DFT results

## one N atom replacing one O atom in amorphous Ga-Zn oxide (Ga:Zn atomic ratio 5:1)
HSE06 results
remark: a learned potential made the glass; not checked against measurements, and a related check on crystals missed; a single hole may be bound too weakly
standard deviation over sites of the transition level (+1/0): 0.47 eV
standard deviation over sites of the transition level (0/-1): 0.23 eV
standard deviation over sites of the transition level above valence band (+1/0): 0.47 eV
standard deviation over sites of the transition level above valence band (0/-1): 0.28 eV

## an O vacancy in amorphous In-Ga-Sn-Zn oxide (In:Ga:Sn:Zn = 2:1:1:2)
HISS results
remark: a learned potential made the glass; not checked against measurements; some of its traps are shallow in r2SCAN, and may ionise in a larger cell
standard deviation over sites of the transition level (+2/0): 0.40 eV
standard deviation over sites of the transition level (+2/0, after any downhill hop at each charge): 0.36 eV
standard deviation over sites of the transition level (+2/0, with both charges kept at one site): 0.47 eV

## single hydrogen atom at an oxygen vacancy site in amorphous In-Al-Zn oxide, cation ratio In:Al:Zn = 3:1:2
HISS results
remark: a learned potential made the glass; not checked against measurements; some of its traps are shallow in r2SCAN, and may ionise in a larger cell; at some sites another trap is over 1 eV lower
standard deviation over sites of the transition level (+1/-1): 0.16 eV
standard deviation over sites of the transition level (+1/-1, after any downhill hop at each charge): 0.20 eV